We ran DFT-r2SCAN on MgPdAg2 [#123] and found that its shear modulus is 42.9 GPa, its Young's modulus is 114 GPa, its Poisson ratio is 0.32, its density is 8.75 g/cm³, its hydrostatic bulk modulus is 108 GPa and its universal anisotropy index is 0.84. We ran r²SCAN+rVV10 on C12H10Cu2N4O8 [P21/c] and found that its shear modulus is 9.3 GPa, its Young's modulus is 23.7 GPa, its Poisson ratio is 0.28, its density is 2.23 g/cm³, its hydrostatic bulk modulus is 16.2 GPa and its universal anisotropy index is 0.87. When La3Mg2Pt2AuIn [Amm2] is calculated with DFT-r2SCAN, the shear modulus is 27.2 GPa, the Young's modulus is 72.9 GPa, the Poisson ratio is 0.34, the density is 8.91 g/cm³, the hydrostatic bulk modulus is 75.7 GPa and the universal anisotropy index is 0.48. We ran r²SCAN+rVV10 on AgMg2InSe4 [#8] and found that its shear modulus is 14.0 GPa, its Young's modulus is 38.3 GPa, its Poisson ratio is 0.36, its density is 4.56 g/cm³, its hydrostatic bulk modulus is 47.0 GPa and its universal anisotropy index is 0.15. When Ti7Ga2 [P-3m1] is calculated with DFT-r2SCAN, the shear modulus is 48.6 GPa, the Young's modulus is 127 GPa, the Poisson ratio is 0.31, the density is 5.31 g/cm³, the hydrostatic bulk modulus is 109 GPa and the universal anisotropy index is 0.85. We ran DFT-r2SCAN on Sc3Se [#62] and found that its shear modulus is 44.3 GPa, its Young's modulus is 109 GPa, its Poisson ratio is 0.23, its density is 4.06 g/cm³, its hydrostatic bulk modulus is 66.2 GPa and its universal anisotropy index is 0.48. When CdS [R3m] is calculated with r²SCAN+rVV10, the shear modulus is 15.9 GPa, the Young's modulus is 44.0 GPa, the Poisson ratio is 0.38, the density is 4.79 g/cm³, the hydrostatic bulk modulus is 63.0 GPa and the universal anisotropy index is 0.24. Experiment gives CdS (P63mc) a shear modulus of 15 GPa and a Poisson's ratio of 0.38. Experiment gives CdS (hexagonal, P63mc) a Young's modulus of 42 GPa (polycrystal, 293 K) and a bulk modulus of 59 GPa (293 K, polycrystal average from single-crystal data). Experiment gives CdS (wurtzite, zincblende) a density of 4.82 g/cm³ (300 K). When LaFe6Al6 [#71] is calculated with DFT-r2SCAN, the shear modulus is 77.3 GPa, the Young's modulus is 188 GPa, the Poisson ratio is 0.22, the density is 5.50 g/cm³, the hydrostatic bulk modulus is 111 GPa and the universal anisotropy index is 0.50. When CaSc2S4 [Cmcm] is calculated with DFT-r2SCAN, the shear modulus is 42.8 GPa, the Young's modulus is 108 GPa, the Poisson ratio is 0.27, the density is 2.95 g/cm³, the hydrostatic bulk modulus is 77.6 GPa and the universal anisotropy index is 0.26. We ran DFT-r2SCAN on TaW4 [#87] and found that its shear modulus is 137 GPa, its Young's modulus is 355 GPa, its Poisson ratio is 0.30, its density is 18.7 g/cm³, its hydrostatic bulk modulus is 296 GPa and its universal anisotropy index is 0.05. In the lab, Ta0.2W0.8 (alloy, Im-3m) shows a Young's modulus of 321 GPa (polycrystal, powder metallurgy, read from smoothed curve). We ran r²SCAN+rVV10 on CsLiCeS3 [#11] and found that its shear modulus is 16.4 GPa, its Young's modulus is 41.3 GPa, its Poisson ratio is 0.26, its density is 3.65 g/cm³, its hydrostatic bulk modulus is 27.1 GPa and its universal anisotropy index is 1.0. We ran DFT-r2SCAN on Cu2BeSnSe4 [#82] and found that its shear modulus is 31.3 GPa, its Young's modulus is 81.4 GPa, its Poisson ratio is 0.30, its density is 5.50 g/cm³, its hydrostatic bulk modulus is 67.9 GPa and its universal anisotropy index is 0.68. When Pd3ZnAl2 [#123] is calculated with DFT-r2SCAN, the shear modulus is 49.0 GPa, the Young's modulus is 134 GPa, the Poisson ratio is 0.37, the density is 8.60 g/cm³, the hydrostatic bulk modulus is 165 GPa and the universal anisotropy index is 3.2. We ran r²SCAN+rVV10 on Rb4SnS4 [#218] and found that its shear modulus is 8.7 GPa, its Young's modulus is 23.1 GPa, its Poisson ratio is 0.33, its density is 3.23 g/cm³, its hydrostatic bulk modulus is 22.7 GPa and its universal anisotropy index is 0.46. We ran DFT-r2SCAN on MgHf2Zn3 [#123] and found that its shear modulus is 42.8 GPa, its Young's modulus is 111 GPa, its Poisson ratio is 0.30, its density is 9.14 g/cm³, its hydrostatic bulk modulus is 91.5 GPa and its universal anisotropy index is 2.2. We ran DFT-r2SCAN on Y3ScGa2 [#72] and found that its shear modulus is 36.4 GPa, its Young's modulus is 90.9 GPa, its Poisson ratio is 0.25, its density is 4.91 g/cm³, its hydrostatic bulk modulus is 59.8 GPa and its universal anisotropy index is 0.46. We ran DFT-r2SCAN on ZrMn2Ga5 [#139] and found that its shear modulus is 69.7 GPa, its Young's modulus is 169 GPa, its Poisson ratio is 0.21, its density is 7.38 g/cm³, its hydrostatic bulk modulus is 97.7 GPa and its universal anisotropy index is 0.04. We ran DFT-r2SCAN on YFe2B2 [P-1] and found that its shear modulus is 75.4 GPa, its Young's modulus is 187 GPa, its Poisson ratio is 0.24, its density is 5.93 g/cm³, its hydrostatic bulk modulus is 117 GPa and its universal anisotropy index is 0.96. When Au5Zn5Al2 [#166] is calculated with DFT-r2SCAN, the shear modulus is 17.4 GPa, the Young's modulus is 49.5 GPa, the Poisson ratio is 0.42, the density is 11.5 g/cm³, the hydrostatic bulk modulus is 108 GPa and the universal anisotropy index is 17. When NbVPt2 [#123] is calculated with DFT-r2SCAN, the shear modulus is 136 GPa, the Young's modulus is 347 GPa, the Poisson ratio is 0.27, the density is 14.7 g/cm³, the hydrostatic bulk modulus is 256 GPa and the universal anisotropy index is 0.83. We ran DFT-r2SCAN on YMg5Rh6 [Cmmm] and found that its shear modulus is 60.6 GPa, its Young's modulus is 156 GPa, its Poisson ratio is 0.29, its density is 7.34 g/cm³, its hydrostatic bulk modulus is 124 GPa and its universal anisotropy index is 0.10. We ran r²SCAN+U on La2FePtO6 [#2] and found that its shear modulus is 32.8 GPa, its Young's modulus is 91.9 GPa, its Poisson ratio is 0.40, its density is 8.15 g/cm³, its hydrostatic bulk modulus is 146 GPa and its universal anisotropy index is 7.1. When La2SiO4I2 [#2] is calculated with r²SCAN+rVV10, the shear modulus is 13.3 GPa, the Young's modulus is 34.8 GPa, the Poisson ratio is 0.30, the density is 5.17 g/cm³, the hydrostatic bulk modulus is 22.9 GPa and the universal anisotropy index is 3.0. We ran DFT-r2SCAN on Tb2CoGa8 [P4/mmm] and found that its shear modulus is 55.7 GPa, its Young's modulus is 138 GPa, its Poisson ratio is 0.24, its density is 7.96 g/cm³, its hydrostatic bulk modulus is 86.8 GPa and its universal anisotropy index is 0.05. When Mg2Nb2O7 [#12] is calculated with DFT-r2SCAN, the shear modulus is 27.8 GPa, the Young's modulus is 76.9 GPa, the Poisson ratio is 0.38, the density is 3.88 g/cm³, the hydrostatic bulk modulus is 104 GPa and the universal anisotropy index is 1.6. When Ho2Ni2Sn [#127] is calculated with DFT-r2SCAN, the shear modulus is 39.1 GPa, the Young's modulus is 103 GPa, the Poisson ratio is 0.32, the density is 9.78 g/cm³, the hydrostatic bulk modulus is 96.4 GPa and the universal anisotropy index is 0.42. We ran DFT-r2SCAN on Ca2Mg3Zn [#166] and found that its shear modulus is 23.0 GPa, its Young's modulus is 56.5 GPa, its Poisson ratio is 0.23, its density is 2.33 g/cm³, its hydrostatic bulk modulus is 34.5 GPa and its universal anisotropy index is 0.59. We ran DFT-r2SCAN on Ca3Au4In [R-3m] and found that its shear modulus is 15.3 GPa, its Young's modulus is 42.3 GPa, its Poisson ratio is 0.38, its density is 9.44 g/cm³, its hydrostatic bulk modulus is 60.3 GPa and its universal anisotropy index is 1.1. When C15H16AgN3O3S [#2] is calculated with r²SCAN+rVV10, the shear modulus is 4.2 GPa, the Young's modulus is 11.6 GPa, the Poisson ratio is 0.37, the density is 1.85 g/cm³, the hydrostatic bulk modulus is 13.2 GPa and the universal anisotropy index is 13. We ran DFT-r2SCAN on Ag2NiCr2S6 [#12] and found that its shear modulus is 17.6 GPa, its Young's modulus is 47.2 GPa, its Poisson ratio is 0.34, its density is 4.41 g/cm³, its hydrostatic bulk modulus is 34.2 GPa and its universal anisotropy index is 22. When KAlAs2O7 [#2] is calculated with DFT-r2SCAN, the shear modulus is 44.0 GPa, the Young's modulus is 105 GPa, the Poisson ratio is 0.20, the density is 3.69 g/cm³, the hydrostatic bulk modulus is 53.7 GPa and the universal anisotropy index is 0.75. Measurements on KAlAs2O7 (P-1) find a density of 3.712 g/cm³ (triclinic, calculated from lattice parameters, X-ray diffraction). We ran DFT-r2SCAN on Ag6ZnSn [#38] and found that its shear modulus is 21.1 GPa, its Young's modulus is 58.9 GPa, its Poisson ratio is 0.40, its density is 9.76 g/cm³, its hydrostatic bulk modulus is 94.0 GPa and its universal anisotropy index is 4.1.